{"compound": "Al₂SbAs", "space_group": "Pmm2", "system": "3 + 3 superlattice", "method": "GGA-PBE", "average distance d_avg from As to the 4 nearest atoms [Å]": 2.521}